* hexagonal TaVB<sub>4</sub>(11-20) surface (P6/mmm), 9.1 Å thick layer: optPBE-vdW (remark: doubtful: it includes the strain energy of another functional's geometry) surface energy σ 2.76 J m-2